DFT results

GeSe5Sn4 (I4, No. 79) by HSE06 => calculated direct band gap 0.54 eV, calculated Eg (with SOC) 0.35 eV, calculated smallest same-k valence-to-conduction gap with SOC 0.35 eV
C22H28Cd3N2O14P2 (P-1) by HSE06 => calculated direct band gap 4.79 eV, calculated Eg (with SOC) 4.79 eV